Cu_4 on clean rutile TiO2(110), unreacted on the surface by rev-vdW-DF2 (remark: the same calculation in r2SCAN+rVV10 missed its lab check; the program warned about an electronic state; depends on the slab's thickness) => energy of the heaped or upright form less the flat-lying form 0.00 eV
Ni_2 cluster on graphene, unreacted on the surface by PBEsol (remark: the same calculation in r2SCAN+rVV10 missed its lab check) => energy of the heaped or upright form less the flat-lying form -0.02 eV
Al5 cluster on freestanding monolayer MoS2 with one in 16 top S atoms missing, unreacted on the surface by PBEsol (remark: the same calculation in r2SCAN+rVV10 missed its lab check; the flat form isn't level) => energy of the heaped or upright form less the flat-lying form -0.08 eV
Mn cluster with 6 atoms on W(110), unreacted on the surface by RPBE (remark: the same calculation in r2SCAN+rVV10 missed its lab check) => energy of the heaped or upright form less the flat-lying form 1.23 eV
cluster of 4 Al atoms on the bare InP(110) surface, unreacted on the surface by rev-vdW-DF2 (remark: the same calculation in r2SCAN+rVV10 missed its lab check; may include a change of the surface itself; rests on an intact structure that is metastable against reacting with the surface; the heaped form may be barely stable, or a saddle; the flat form isn't level) => energy of the heaped or upright form less the flat-lying form 0.79 eV
cluster of 3 Pt atoms on the bare ZrN(100) surface, unreacted on the surface by PBEsol (remark: the same calculation in r2SCAN+rVV10 missed its lab check) => energy of the heaped or upright form less the flat-lying form -0.29 eV
a 6-atom Ru cluster on bare monoclinic HfO2(-111), unreacted with the surface by rev-vdW-DF2 (remark: the same calculation in r2SCAN+rVV10 missed its lab check) => energy of the heaped or upright form less the flat-lying form -1.69 eV
2-atom Pt cluster on hydroxylated α-Al2O3(0001), with 15.3 bridging OH per nm², unreacted on the surface by PBEsol (remark: the same calculation in r2SCAN+rVV10 missed its lab check) => energy of the heaped or upright form less the flat-lying form -0.75 eV
cluster of 4 W atoms on the bare AlN(10-10) surface, unreacted on the surface by HSE06+D3(BJ)//r²SCAN+rVV10 (remark: the same calculation in r2SCAN+rVV10 missed its lab check; the program warned about an electronic state) => energy of the heaped or upright form less the flat-lying form 0.62 eV
cluster of 4 Al atoms on a 1L h-BN sheet, unreacted on the surface by rev-vdW-DF2 (remark: the same calculation in r2SCAN+rVV10 missed its lab check) => energy of the heaped or upright form less the flat-lying form -0.01 eV
Ta cluster with 4 atoms on Ti(0001), unreacted on the surface by PBEsol (remark: the same calculation in r2SCAN+rVV10 missed its lab check; the program warned about an electronic state; the slab's magnetism may be an artefact) => energy of the heaped or upright form less the flat-lying form 1.85 eV
6-atom Al cluster on Ru(0001), with a full layer of H in fcc hollows, unreacted on the surface by r²SCAN+rVV10 (remark: this method missed its lab check; a larger cell may hold a lower, longer shape; rests on an intact structure that is metastable against reacting with the surface) => energy of the heaped or upright form less the flat-lying form 0.44 eV
Nb_6 cluster on 1L-WSe2, unreacted on the surface by r²SCAN+rVV10 (remark: this method missed its lab check) => energy of the heaped or upright form less the flat-lying form -2.35 eV
a 6-atom Nb cluster on bare TiN(100), unreacted with the surface by r²SCAN+rVV10 (remark: this method missed its lab check; a larger cell may hold a lower, longer shape; the program warned about an electronic state) => energy of the heaped or upright form less the flat-lying form 1.60 eV
Al_5 cluster on uncovered β-Mo2N(001), unreacted on the surface by RPBE (remark: the same calculation in r2SCAN+rVV10 missed its lab check) => energy of the heaped or upright form less the flat-lying form 0.53 eV
cluster of 4 Ag atoms on pristine, unpassivated wurtzite ZnO(10-10), unreacted on the surface by rev-vdW-DF2 (remark: the same calculation in r2SCAN+rVV10 missed its lab check) => energy of the heaped or upright form less the flat-lying form 0.42 eV
a 5-atom Cu cluster on bare Ge(100), with buckled dimers (p(2×2)), unreacted with the surface by rev-vdW-DF2 (remark: the same calculation in r2SCAN+rVV10 missed its lab check; may include a change of the surface itself; an atom lies within the surface) => energy of the heaped or upright form less the flat-lying form -0.32 eV
a 6-atom Cu cluster on bare TiC(100), unreacted with the surface by PBEsol (remark: the same calculation in r2SCAN+rVV10 missed its lab check) => energy of the heaped or upright form less the flat-lying form 0.28 eV
a 5-atom W cluster on Mo(110), unreacted with the surface by PBEsol (remark: the same calculation in r2SCAN+rVV10 missed its lab check) => energy of the heaped or upright form less the flat-lying form 1.57 eV
Ru cluster with 5 atoms on Cu(100), unreacted on the surface by r²SCAN+rVV10 (remark: this method missed its lab check; its magnetic state differs between methods) => energy of the heaped or upright form less the flat-lying form 0.33 eV
a 2-atom Co cluster on θ-TaN(0001), with a full layer of NH in the places of the next N, unreacted with the surface by PBEsol (remark: the same calculation in r2SCAN+rVV10 missed its lab check; rests on an intact structure that is metastable against reacting with the surface; an idealized termination) => energy of the heaped or upright form less the flat-lying form -0.57 eV
a 4-atom Rh cluster on monolayer 1T-PtSe2, unreacted with the surface by HSE06+D3(BJ)//r²SCAN+rVV10 (remark: the same calculation in r2SCAN+rVV10 missed its lab check; rests on an intact structure that is metastable against reacting with the surface; the program warned about an electronic state; the flat form isn't level) => energy of the heaped or upright form less the flat-lying form -0.44 eV
Ti_2 on fully CH3-terminated Si(111) (one CH3 on each top Si atom), unreacted on the surface by rev-vdW-DF2 (remark: the same calculation in r2SCAN+rVV10 missed its lab check; may include a change of the surface itself; an atom lies within the surface; rests on an intact structure that is metastable against reacting with the surface; the flat form isn't level) => energy of the heaped or upright form less the flat-lying form 0.85 eV
cluster of 5 Ru atoms on the bare NiAl(110) surface, unreacted on the surface by r²SCAN+rVV10 (remark: this method missed its lab check; its magnetic state differs between methods) => energy of the heaped or upright form less the flat-lying form 0.83 eV
cluster of 3 Al atoms on the bare MgO(100) surface, unreacted on the surface by r²SCAN+rVV10 (remark: this method missed its lab check) => energy of the heaped or upright form less the flat-lying form 0.02 eV
Au_5/α-cristobalite SiO2(101) with 4.9 single Si–OH groups per nm², unreacted on the surface by rev-vdW-DF2 (remark: the same calculation in r2SCAN+rVV10 missed its lab check) => energy of the heaped or upright form less the flat-lying form -0.11 eV
a 4-atom Mo cluster on bare α-MoO3(010), unreacted with the surface by r²SCAN+rVV10 (remark: this method missed its lab check; an atom lies within the surface; a larger cell may hold a lower, longer shape; the program warned about an electronic state; the flat form isn't level) => energy of the heaped or upright form less the flat-lying form -0.85 eV
cluster of 5 Co atoms on the bare TaC(100) surface, unreacted on the surface by r²SCAN+rVV10 (remark: this method missed its lab check; a larger cell may hold a lower, longer shape) => energy of the heaped or upright form less the flat-lying form -0.22 eV
cluster of 5 Cu atoms on the bare RuO2(110) surface, unreacted on the surface by PBEsol (remark: the same calculation in r2SCAN+rVV10 missed its lab check; the slab's magnetism may be an artefact; the flat form may be barely stable, or a saddle) => energy of the heaped or upright form less the flat-lying form -0.78 eV
Mo_4/β-Si3N4(10-10), NH2 density 4.5 nm⁻², NH density 4.5 nm⁻², unreacted on the surface by rev-vdW-DF2 (remark: the same calculation in r2SCAN+rVV10 missed its lab check; may include a change of the surface itself; rests on an intact structure that is metastable against reacting with the surface) => energy of the heaped or upright form less the flat-lying form -0.53 eV
Co_6 cluster on 1L-WS2, unreacted on the surface by HSE06+D3(BJ)//r²SCAN+rVV10 (remark: the same calculation in r2SCAN+rVV10 missed its lab check; rests on an intact structure that is metastable against reacting with the surface; the program warned about an electronic state) => energy of the heaped or upright form less the flat-lying form -0.18 eV
Au cluster with 5 atoms on Al(111), unreacted on the surface by PBEsol (remark: the same calculation in r2SCAN+rVV10 missed its lab check; a larger cell may hold a lower, longer shape) => energy of the heaped or upright form less the flat-lying form 0.67 eV